compound; symmetry; case; theory; remark; result
bare (0001)-oriented β-Si₃N₄ surface; -; "C atom (in C4F5; bonded to F and 2 C; one of 2 alike) of reacted octafluorocyclobutane (split into C4F5 (on N and Si) and 3 × F (on Si)), at a coverage of 0.67/nm²"; r2SCAN ΔSCF on r2SCAN+rVV10 geometries; "not checked against measurements; the surface is metastable, as it has a lower form; other products may be lower; less sure, as electrons probably drifted into a level that the hole pulls down"; "core-level C 1s binding-energy shift (relative to C bonded to 2 F and 2 C in gaseous C4F8) -3.28 eV; final-state (screening) part of the C 1s shift (relative to C bonded to 2 F and 2 C in gaseous C4F8) -1.69 eV"
hydroxylated monoclinic HfO2(-111), with 2.3 terminal OH and 2.3 bridging OH per nm²; -; "band of the bend of OH bonded to two Hf (the highest in wavenumber of 5 such; one mode per cell) at the reacting site before the step O-H* + RuCp2 → O-Ru(C5H5)* + CpH, 1.3 nm² cell"; r2SCAN+rVV10; not checked against measurements; infrared intensity I⊥ (per cell, field perpendicular to the surface plane) 0.4 km/mol
clean (101̄0) surface of wurtzite ZnO; -; "surface Zn atom (bonded to 3 O, and to Cl of the adsorbate; 0.1 Å below the adsorbate-free surface's top heavy atom) beside the adsorbed product of the step TiCl3* → TiCl2* + Cl* (earlier: TiCl4 dissociates at its bond to Cl), at a coverage of 0.75/nm²"; PBEsol ΔSCF on r2SCAN+rVV10 geometries; "its lab check passed, but had no case like this; its calibration, in a metal, may not carry over; the product may have lower forms"; Zn 2p3/2 binding energy (referenced to the vacuum level of the adsorbate-free surface, calibrated to one measured line) 1026.94 eV
Mo2N; I41/amd; Os on Mo's site; PBEsol on r2SCAN geometries; "not checked against measurements; the host's order may not be its lowest; the perfect host can distort, which makes this less sure; may not be converged with the cell's size"; dissolution energy of Os with elemental bulk Os and Mo as reference states 1.42 eV
Mo₃Si; Pm3̄n, no. 223; vacancy-mediated Bi diffusion, at a Mo lattice site with a paired Mo vacancy, rich limits bounded by the pure elements or by spontaneously forming vacancies, no competing compounds included; optB86b-vdW on r2SCAN geometries; "the same calculation in r2SCAN missed its lab check; an upper bound; diffusion in real samples may be far faster"; "Ea for diffusion, equilibrium cv, Mo-rich 3.50 eV; Ea for diffusion, equilibrium cv, Si-rich 3.10 eV"
Ni₃Al; Pm3̄m, no. 221; interstitial He (Heᵢ) diffusion; PBEsol on rescaled r2SCAN geometries; "not checked against measurements; run without spin, though r2SCAN would give the crystal moments"; "migration barrier for 3D diffusion without ZPE correction 0.75 eV; energy barrier to diffusion in 3D with zero-point vibrational energy from r2SCAN 0.76 eV"
bare Mo(110); -; "band of the in-plane vibration of H bonded to three Mo (the higher in wavenumber of 2 such; one mode per cell) at the reacting site after the step AlHMe2 → AlMe2* + H*, 1.1 nm² cell"; r2SCAN+rVV10; "such values missed their lab check in r2SCAN+rVV10; the product may have lower forms"; "harmonic vibrational wavenumber ν̃ 826 cm^-1; harmonic frequency ω of the deuterated analog (D for H) 585 cm^-1"
β-Ga₂O₃; -; pair made of H at an interstitial site and Fe substituting for Ga, charge 0, spin 2, on the Ga site with 6 O at a mean 2.00 Å, about C1 symmetry, nucleus: Fe with 6 O at 1.99 to 2.30 Å, part of the defect and with the most spin; PBEsol on HSE06 geometries; -; atomic spin population (Voronoi partitioning) 3.644 electrons
a-In-Zn-O (cation ratio In:Zn = 5:1); -; "In atom (bonded to 6 O; 3.64 Å from the defect) at an O vacancy holding one H (charge -1; as H on metal; the missing O was bonded to 3 In; nearest metals In at 1.7 Å, In at 1.9 Å, In at 2.3 Å, Zn at 3.0 Å and In at 3.8 Å)"; r2SCAN; "such values missed their lab check, which had only other elements; a learned potential made the glass; it may ionize in a larger cell; metals trap two of the electrons, and in HSE06 such forms are almost never as stable as charge +1"; "C_Q (e²qQ/h) of ¹¹⁵In 125 MHz; ηQ 0.78"
Si–N bond cleavage in the silicon nitride cluster model Si(NH₂)₃-N(SiH₃)₂ by HF with H₃PO₄ in aqueous solution; -; 3 more waters included explicitly, 1 mol dm⁻³ etchant with its components already associated, proceeds associatively; LC-ωPBE-D3(BJ)/SMD//B3LYP-D4; "this method missed its lab check; in ωB97M-V/SMD it lies below a neighboring minimum, so is no barrier from that side"; Gibbs energy of the sixth transition state relative to the separated reactants, H transfer, 25 °C -85.6 kJ mol⁻¹
3C-SiC; -; Cr substituting for Si, 3C polytype, charge +1, spin 1/2, about D2d symmetry, nucleus: Cr with 4 C at 1.89 to 1.90 Å, part of the defect and with the most spin; DD-PBE0 on HSE06 geometries; not checked against measurements; CQ(⁵³Cr) -26.3 MHz
α-quartz SiO₂; -; Bi substituting for Si, charge 0, spin 1/2, about C1 symmetry, nucleus: O with 1 Si at 1.61 Å and 1 Bi at 2.02 Å, 3.38 Å from the atom with the most spin; HSE06; -; net p-electron spin within the atom's projector augmented-wave sphere 0.090 electrons
a 6-atom Nb cluster on Pt(111); -; lowest form found, unreacted with the surface; RPBE; the same calculation in r2SCAN+rVV10 missed its lab check; "per-atom dissociation energy of the supported cluster into isolated adatoms -0.49 eV; energy required to detach a single atom from the cluster onto the bare surface as an isolated adatom -0.59 eV; formation energy per atom with respect to bulk metal 0.35 eV; average binding energy per atom of the supported cluster, free-atom reference (positive = bound) 6.04 eV; fragmentation energy into adsorbed clusters of 4 and 2 atoms -0.18 eV; fragmentation energy into adsorbed clusters of 3 and 3 atoms -0.02 eV"
amorphous Ga-Zn oxide (Ga:Zn = 1:1); -; "O atom (bonded to 1 Ga and 2 Zn; 3.36 Å from the defect) at an O vacancy holding two H (charge 0; as two H on metals; the missing O was bonded to 2 Ga and 1 Zn; nearest metals Ga at 1.7 Å, Ga at 2.9 Å, Ga at 3.1 Å, Zn at 3.6 Å and Ga at 3.7 Å)"; r2SCAN; "not checked against measurements; a learned potential made the glass; includes a lasting rearrangement of the glass; with the core hole its sign may differ"; "initial-state chemical shift of the O 1s binding energy from its mean in the defect-free film -0.46 eV; initial-state O 1s core-level shift (CLS) from the same atom's binding energy in the pristine structure 0.15 eV"
amorphous In-Ga-Zn oxide (In:Ga:Zn = 3:2:1); -; "O atom (bonded to 2 In and 2 Ga; 3.78 Å from the defect) at interstitial H (charge +1; as a hydroxyl; nearest metals Ga at 2.5 Å, In at 2.6 Å, In at 2.8 Å, In at 3.1 Å and In at 3.3 Å)"; r2SCAN; "such values missed their lab check; a learned potential made the glass"; "¹⁷O QCC (C_Q) -3.77 MHz; ηQ 0.46"
lone W adatom on the Cr-alloyed Ru(0001) surface, with Cr in 25% of top-layer sites; -; -; r2SCAN+rVV10; "this method missed its lab check on metal adatoms; the added element's arrangement is assumed"; adatom binding energy relative to the free atom (negative = bound) -6.980 eV
unmodified AlN (101̄0) surface; -; ordered monolayer of the thiol C2H6S (R-SH → RS* + H*, R = ethyl, H* on a surface anion), molecular coverage 2.59 nm⁻², 2 per periodic cell; BEEF-vdW on rev-vdW-DF2 geometries; "this kind of calculation missed its lab check; such changes were mostly too negative"; work function shift ΔΦ on coating (vacuum-level step, excluding band bending) -0.70 eV
gas-phase conversion of NbBr₅ to Nb(SiCl₃)Br₄ via silylation by Si₂Cl₆ with release of SiBrCl₃; -; -; transition-state theory with Eckart tunneling on ωB97M-V//ωB97X-D3(BJ); not checked against measurements; "log10 rate constant (cm3 molecule-1 s-1, 100 °C, high-P limit) -41.1; log10 rate constant (cm3 molecule-1 s-1, 200 °C, high-P limit) -35.8; log10 rate constant (cm3 molecule-1 s-1, 300 °C, high-P limit) -32.4; log10 rate constant (cm3 molecule-1 s-1, 400 °C, high-P limit) -29.9"
the gas-phase dissociation MoO2Cl2(thf) → MoOCl2(thf) + O; -; thf: tetrahydrofuran; B2GP-PLYP-D3(BJ)//ωB97X-D3(BJ); "not checked against measurements; a ground state's spin is unsure"; BDE at 0 K 5.97 eV
cubic BP; -; Au at an interstitial site, chemical potentials referenced to the elemental phases; HSE06; "a lower state may be missing; not converged with the cell's size; not checked against measurements"; formation energy at the VBM for charge state -1 10.88 eV
TiAlN2; I41/amd; Br trapped at a vacancy of N, Br next to 3 Al and 3 Ti and 10 N; r2SCAN; rough, from a coarse k-mesh; relaxation volume 17.0 Å3
reaction SiH₄* + Cl* → SiH₃* + HCl* on Rh(211) precovered with 5.6 Cl per nm²; -; A = 1.07 nm²; r2SCAN+rVV10//rev-vdW-DF2; "not checked against measurements; an adsorbed state may be short-lived; only a state on top of the layer, and a chemisorbed one may have been missed; it may split as it lands; the slab's lower magnetic state isn't used"; ΔEr (each adsorbed species calculated separately) -2.20 eV
Ag at the Σ3 (112)[1-10] symmetric tilt grain boundary in bcc W; -; most stable site, one solute atom per 0.74 nm²; r2SCAN; -; "minimum Ag-W distance from the solute 2.71 Å; Bader partial charge of the Ag impurity atom -0.55 e; Voronoi cell volume of the Ag solute 16.6 Å3"
zinc-blende Si₀.₅Ge₀.₅; -; Y substituting for Si, an ordered alloy, charge 0, spin 1/2, about Cs symmetry, nucleus: Ge with 4 Si at 2.39 to 2.42 Å, 3.19 Å from the atom with the most spin, mean of 2 alike; HSE06; "sensitive to the k-mesh; rough, as it's sensitive to the k-mesh; the isotropic part lacks core polarization"; "isotropic ⁷³Ge hyperfine constant -10.9 MHz; ⁷³Ge axial hyperfine parameter b (defined by A∥ = a + 2b) -0.98 MHz"